* aqueous conversion of [InF5(H2O)]²⁻ (octahedral, singlet) to [InF5]²⁻ (trigonal bipyramidal, singlet), reaction balanced with liquid water: PBE0-D3(BJ)/SMD//B3LYP-D4 with no outer waters (remark: not checked against measurements) ΔG⦵ at 25 °C -1.3 kJ/mol
* SiCl₂N(C(CH₃)(NCH(CH₃)₂))(CH(CH₃)₂) adsorbate on CoSi₂(111) with silicon termination: r²SCAN+rVV10//rev-vdW-DF2 (remark: the same calculation in rev-vdW-DF2 missed its lab check) formation energy against CH₄(g), NH₃(g), SiH₄(g), HCl(g) and H₂(g) 3.31 eV
* a-HfO₂ functionalized with OH at 6.7 groups/nm², Al atom (bonded to 2 C and Cl, and to O of the surface) of intact adsorbed AlMe2Cl, adsorbed at a surface density of 0.84 × 10¹⁴ per cm²: r²SCAN on r²SCAN+rVV10 geometries (remark: one small patch, and a learned potential made the glass) initial-state Bader charge of Al (no core hole) 2.34 e, net Bader charge of the core-ionized aluminum atom, core-hole charge included 2.48 e, extra electrons in the adsorbate's Bader volumes with the core hole relative to the ground state (overestimate of charge transfer) 0.16
* InGaZnO₄ in the amorphous phase, O atom (bonded to 2 In and 1 Ga; 3.56 Å from the defect) at interstitial H (charge -1; as H on metal; nearest metals Ga at 1.6 Å, Ga at 2.1 Å, Zn at 3.3 Å, In at 3.3 Å and Ga at 3.3 Å): LAK on r²SCAN geometries (remark: such values missed their lab check; a learned potential made the glass; usually not the lowest form at this charge) ¹⁷O C_Q 4.08 MHz